VIr4Fe3 (I4/mmm) by LDA (remark: not the ground state) => net magnetization 0.9 Bohr magnetons per atom
FeCoZn (P63/mmc), in the FeCoSi lattice by r²SCAN => net magnetization 1.3 Bohr magnetons per atom
perovskite KNiF3, (001) biaxial strain, ε = -0.75% by GGA-PBEsol => net magnetization 0.0 Bohr magnetons per atom
FeCo3Au3 (R3m) by r²SCAN => net magnetization 1.2 Bohr magnetons per atom